Computed values

Calculations on the (010) surface of Zr2CoNi (P21/m) (4.0 Å film) with HISS yield a theoretical bandgap of 0.00 eV.
Calculations on a (100)-oriented BaPdSiGe2 surface (I4mm) (film thickness 6.8 Å) with DFT-r2SCAN yield a workfunction of 3.61 eV.
Calculations on VMn<sub>2</sub>Al<sub>5</sub> (I4/mmm) with DFT-PBEsol yield a DOS within ~0.4 eV of E<sub>F</sub> of 0.514 states/eV per atom, a degree of spin polarisation around E<sub>F</sub> of -29.11 % and a largest local spin magnetic moment μ<sub>spin</sub> of 2.125 Bohr magnetons.
Calculations on As<sub>Se</sub> in SiSSe (Cmmm) (substituted fraction x = 1/16) with PBEsol+D3(BJ) yield a theoretical width of the largest electronic gap close to E<sub>F</sub> of 1.285 eV and a theoretical highest occupied to lowest unoccupied eigenvalue gap of 0.524 eV.
With rVV10, we obtain for a sheet of RuSe2 (C2/m) (2 layers) an E<sub>vac</sub> − E<sub>VBM</sub> of 5.15 eV.
Calculations on a (110) film of YAuCuIn (thickness ~10 Å, Cd replacing the outermost Au atoms) with DFT (LDA) yield a DOS within ~0.2 eV of E<sub>F</sub> of 0.584 states/eV per atom.
Calculations on a neutral Ni-on-Fe antisite in FeCoNi4 (Pmm2) (36-atom cell) with DFT-r2SCAN yield a DOS within ~0.4 eV of E<sub>F</sub> of 0.856 states/eV per atom, a degree of spin polarisation around E<sub>F</sub> of -67.81 %, a total magnetic moment per cell of 43.61 Bohr magnetons and a largest local spin magnetic moment μ<sub>spin</sub> of 3.085 Bohr magnetons.
With DFT-PBEsol, we obtain for La<sub>5</sub>GaSe<sub>4</sub> (I4/m) an average volume per atom of 27.8 Å3/atom.
With PET-OMat-S+D3(BJ) (machine-learned potential), we obtain for As substituting for Se (site 1 of 3) in Hg4Zn2Se3Te3 (Pm) (1 in 6) a ΔE<sub>sub</sub> of 1.02 eV.
Calculations on the (010) facet of ScCoTiSi<sub>2</sub> (C2/m) (3.9 Å thin film) with DFT-PBEsol yield a DOS within ~0.2 eV of E<sub>F</sub> of 1.174 states/eV per atom.
Calculations on O<sub>S</sub> in AgCd<sub>2</sub>TlS<sub>4</sub> (I-42m) (substituted fraction x = 1/16) with DD-PBE0 (remark: doubtful) yield a theoretical width of the largest electronic gap close to E<sub>F</sub> of 0.885 eV.
With optB88-vdW, we obtain for Ca<sub>3</sub>Pt<sub>6</sub>PdB<sub>2</sub> (C2/m) a DOS within ~0.4 eV of E<sub>F</sub> of 0.268 states/eV per atom.
Calculations on the (110) facet of LiBi<sub>3</sub>O<sub>4</sub>At<sub>2</sub> (Amm2) (4.0 Å thin film) with PET-MAD-S 1.6+D3(BJ) (machine-learned potential) yield a γ<sub>surf</sub> of 0.54 J/m2.
With r2SCAN+D3(BJ), we obtain for neutral V<sub>Sn</sub> (site 2 of 6) in ordered Cd<sub>0.5</sub>Zn<sub>0.5</sub>Sn<sub>3</sub>O<sub>4</sub> (Pm) (32-atom supercell) an average outward displacement of the defect's nearest neighbors of 0.135 Å and a largest displacement of a host atom of 0.617 Å.
With DFT-PBEsol, we obtain for CO<sub>2</sub> (C2) an electron effective mass m* of 2.05 m₀.
With DFT-HSE06, we obtain for a neutral Cd vacancy (site 1 of 2) in Cd3Zn2S5 (Imm2) (30-atom cell) (remark: doubtful: the run may have ended in a false, metastable or unconverged electronic or spin state) a theoretical width of the largest electronic gap close to E<sub>F</sub> of 2.385 eV and a theoretical highest occupied to lowest unoccupied eigenvalue gap of 0.000 eV.
Calculations on neutral V<sub>Zn</sub> in Sr<sub>2</sub>Au<sub>6</sub>Zn<sub>3</sub> (R-3c) (44-atom cell, chemical potentials of the pure elements) with DFT-r2SCAN yield a formation energy E<sub>f</sub> of 0.94 eV.
With DFT (LDA), we obtain for As<sub>Ge</sub> in Y<sub>8</sub>CGe<sub>3</sub>Te<sub>4</sub> (R-3m) (substituted fraction x = 1/6) (remark: doubtful: it includes the strain energy of another functional's geometry) a ΔE<sub>sub</sub> of -1.74 eV.
With DFT-HSE06, we obtain for S<sub>As</sub> in Rb<sub>2</sub>GeAs<sub>2</sub> (Ibam) (substituted fraction x = 1/12) a ΔE<sub>sub</sub> of -0.38 eV.
Calculations on neutral V<sub>S</sub> (next to 3 Mg and 1 Zn) in Mg<sub>2</sub>CdZn<sub>3</sub>S<sub>6</sub> (Cm) (48-atom cell, chemical potentials of the pure elements) with DFT-PBEsol (remark: doubtful: it relaxed to a cell whose proportions differ from the given one's by over 8%) yield a formation energy E<sub>f</sub> of 3.91 eV.
Calculations on Pd<sub>Cu</sub> (site 2 of 5) in Ag<sub>4</sub>Cu<sub>5</sub> (Cm) (substituted fraction x = 1/20) with DFT (LDA) yield a DOS within ~0.4 eV of E<sub>F</sub> of 0.294 states/eV per atom.
Calculations on LaY<sub>2</sub>Lu<sub>3</sub>N<sub>6</sub> (C2/m) with BLYP (remark: doubtful: it includes the strain energy of another functional's geometry) yield a ΔE<sub>mix</sub> vs. C2/m LaY<sub>5</sub>N<sub>6</sub> and C2/m LaLu<sub>5</sub>N<sub>6</sub> of 4.508 meV per atom.
With DFT-HSE06, we obtain for Sr<sub>Ca</sub> (3-fold site) in Ca<sub>5</sub>Au<sub>2</sub> (P-1) (substituted fraction x = 1/20) a ΔE<sub>sub</sub> of 0.13 eV.
Calculations on Sc<sub>2</sub>Rh<sub>4</sub>Ag<sub>2</sub>B (I4/mmm) with MACE-MPA-0 (machine-learned potential) yield a polycrystalline shear modulus in the Voigt-Reuss-Hill approximation of 45.36 GPa, a Hill-averaged Young's modulus of 123.3 GPa, an elastic stiffness constant C<sub>11</sub> of 231.2 GPa, an elastic stiffness constant C<sub>12</sub> of 75.31 GPa, an elastic stiffness constant C<sub>13</sub> of 123.9 GPa and an elastic stiffness constant C<sub>33</sub> of 207.6 GPa.
With optPBE-vdW, we obtain for Ag<sub>3</sub>GaTe<sub>4</sub> (I-42m) a DOS within ~0.4 eV of E<sub>F</sub> of 0.588 states/eV per atom.
Calculations on the (110) facet of MnFe<sub>4</sub>Ni<sub>5</sub> (P4/m) (11.7 Å thin film) with DFT-r2SCAN yield a theoretical bandgap of 0.00 eV.
With DFT-HSE06, we obtain for the (010) facet of MgLa<sub>2</sub>Pt<sub>2</sub>Al<sub>3</sub> (Cm) (6.5 Å thin film) (remark: doubtful: it includes the strain energy of another functional's geometry) a γ<sub>surf</sub> of 1.36 J/m2.
With DFT-PBEsol, we obtain for SrNbB<sub>4</sub> (Cmmm) a DOS within ~0.4 eV of E<sub>F</sub> of 0.278 states/eV per atom.
Calculations on neutral V<sub>Ag</sub> (site 2 of 3) in Ag<sub>5</sub>Al<sub>3</sub> (C2/m) (in the silver-rich limit, using a cell of 24 atoms) with DFT-HSE06 (remark: doubtful: it includes the strain energy of another functional's geometry) yield a formation energy E<sub>f</sub> of 0.62 eV.
With r2SCAN+SOC, we obtain for a neutral Sc vacancy in ScAgZn2 (Fm-3m) (32-atom cell, from the pure elements) a formation energy E<sub>f</sub> of 1.29 eV.
With DFT (LDA), we obtain for Sn<sub>In</sub> (site 2 of 2) in CdIn<sub>2</sub>Se<sub>4</sub> (Fmm2) (substituted fraction x = 1/8) a theoretical width of the largest electronic gap close to E<sub>F</sub> of 0.484 eV and a theoretical highest occupied to lowest unoccupied eigenvalue gap of 0.000 eV. When undoped CdIn2Se4 (α, P-42m) is measured, the band gap is 1.51 eV (indirect, absorption edge).
With HISS, we obtain for the (100) facet of Rb<sub>2</sub>CuAuCl<sub>2</sub>Br<sub>4</sub> (I4/mmm) (7.4 Å thin film) an E<sub>vac</sub> − E<sub>CBM</sub> of 5.17 eV.